First-principles data

We ran PBEsol+SOC on ZnCoBa2N2 (Pmmm) and found that its theoretical band gap is 0.0 eV.